First-principles data

| crystal | symmetry | method | theoretical largest energy gap near the Fermi level [eV] | theoretical energy of the lowest unoccupied state relative to the highest occupied state [eV] | measured |
|---|---|---|---|---|---|
| cubic spinel In<sub>2</sub>CdO<sub>4</sub> | - | HISS | 3.588 | 3.588 | - |
| Ag<sub>2</sub>K<sub>2</sub>GeSe<sub>4</sub> | Fddd, no. 70 | DFT-LDA | 1.059 | 1.059 | Ag2K2GeSe4 (orthorhombic): band gap = 2.0 eV |